1. monoclinic Ag7Zn3 [C2/m, no. 12]: DFT-PBEsol volume 15.8 Å³ per atom
2. orthorhombic Fr3RbAu4 [Pmmm, no. 47]: DFT-PBEsol bulk modulus 16 GPa
3. monoclinic PtCu [C2/m, no. 12]: DFT (LDA) calculated band gap 0.00 eV
4. Ta5Pb [Cmmm]: DFT-PBEsol bulk modulus 189 GPa
5. tetragonal FePt2 [I41/amd, no. 141], ferromagnetic (110) planes stacked antiferromagnetically: HSE12s calculated band gap 0.00 eV
6. tetragonal ordered Cd0.8Hg0.2Se [I-4, no. 82]: DFT (r2SCAN) calculated band gap 0.66 eV
7. Pd2CuGa [P4/mmm], +1.6% biaxial strain in the (001) plane: DFT (r2SCAN) (remark: without LO-TO splitting) highest zone-center phonon 219 cm⁻¹
8. rhombohedral Zn4Be3Se3Te4 [R3m, no. 160]: vdW-DF2 hole mass (harmonic mean over directions) 0.315 m_e
9. orthorhombic CsSr2BiO5 [Immm, no. 71], constrained to the RbSr2BiO5 lattice: DFT-PBEsol electron effective mass 0.54 electron masses
10. A15 Mo3Ge, under an applied pressure of 3 GPa: DFT (r2SCAN) density of states within about 0.2 eV of the Fermi level 0.492 states/eV per atom
11. orthorhombic W4Ru2CoCu [Amm2, no. 38]: DFT-PBEsol formation energy 0.12 eV per atom
12. orthorhombic La2NiLiSi4 [Amm2, no. 38]: PET-OMat-S (machine-learned potential) formation energy -0.68 eV per atom
13. rhombohedral LiLuS2 [R-3m, no. 166], (0001)-plane biaxial strain: -4.5%, cell clamped out of plane: DFT-PBEsol hole mass (harmonic mean over directions) 0.487 m_e, energy relative to the unstrained cell 41.80 meV/atom, mean in-plane stress, positive in tension -8.741 GPa
14. hexagonal rubidium lithium molybdate (RbLiMoO4) [P63, no. 173]: DFT-PBEsol calculated band gap 4.53 eV
15. cubic barium bismuthate (BaBiO3) [Pm-3m, no. 221], under an applied pressure of 4.5 GPa: DFT (r2SCAN) (remark: doubtful: the cells may differ in a second way, such as a distortion that only some of them made, so their differences needn't come from the stated change) density of states within about 0.4 eV of the Fermi level 0.130 states/eV per atom
16. C16H8N2 [P-1], at 1 GPa: r2SCAN+D3(BJ) longest distance from H to its first shell of neighbours 1.082 Å
17. hexagonal Ti3S [P6322, no. 182]: SevenNet-0 (machine-learned potential) (remark: doubtful: it relaxed to a cell whose proportions differ from the given one's by over 8%) formation energy -0.71 eV per atom
18. rhombohedral RuNiGe2Si2 [R-3m, no. 166]: WC (remark: doubtful: it includes the strain energy of another functional's geometry) formation energy -0.23 eV per atom
19. tetragonal IrRh6Cd [P4/mmm, no. 123], constrained to the IrRh6Zn lattice: hybrid DFT (HSE06) bulk modulus 319 GPa
20. orthorhombic HfTi2GeO8 [Cmmm, no. 65]: hybrid DFT (HSE06) calculated smallest direct gap 3.454 eV
21. DyFe3B2 [P6/mmm]: PET-OMat-S (machine-learned potential) (remark: without LO-TO splitting) highest zone-center phonon 569 cm⁻¹
22. trigonal ordered Cd0.75Zn0.25Se0.25Te0.75 [P3m1, no. 156]: DFT-PBEsol hole mass (harmonic mean over directions) 0.156 m_e, median energy of the optical transitions 3.973 eV
23. monoclinic Zr2HfTaC2N2 [C2/m, no. 12]: SevenNet-0 (machine-learned potential) lowest optical phonon at the zone centre (negative if imaginary) 71.12 cm⁻¹
24. AuCu3-type YSn3 [Pm-3m]: DFT (r2SCAN) (remark: without LO-TO splitting) highest zone-center phonon 147 cm⁻¹
25. rhombohedral VTi3Te8 [R-3m, no. 166]: r2SCAN+rVV10 magnetic moment 0.12 μB per atom
26. trigonal Ti5Ru3Ga2 [P3m1, no. 156]: hybrid DFT (HSE06) (remark: doubtful: it includes the strain energy of another functional's geometry) formation energy -0.29 eV per atom
27. hexagonal ZnPbTi4N2 [P-6m2, no. 187], biaxial ε∥ = +1.6%, (0001) plane: WC density of states within about 0.2 eV of the Fermi level 0.604 states/eV per atom
28. Cu8SnGe [P422], +1% uniaxial strain along [110], other dimensions held: DFT (r2SCAN) mean distance to the nearest neighbour 2.436 Å, shortest distance from Cu to its first shell of neighbours 2.391 Å, longest distance from Cu to its first shell of neighbours 2.767 Å
29. hexagonal aluminum diboride (AlB2) [P6/mmm, no. 191], +2.4% [11-20]/[1-100] shear strain: hybrid DFT (HSE06) density of states within about 0.2 eV of the Fermi level 0.107 states/eV per atom
30. cubic barium titanate, under an applied pressure of 8 GPa: B3LYP calculated smallest direct gap 3.686 eV; vs experiment: BaTiO3 (Pm-3m) at ambient pressure: band gap = 3.41 eV (thermal gap from high-temperature equilibrium conductivity (above 600 C), conductivity minimum vs PO2)
31. orthorhombic TaPd3Si5 [Imm2, no. 44]: LAK (remark: doubtful: it includes the strain energy of another functional's geometry) formation energy 0.08 eV per atom
32. Zn5CdSiO8 [Immm]: MACE-MPA-0 (machine-learned potential) (remark: without LO-TO splitting) highest zone-center phonon 599 cm⁻¹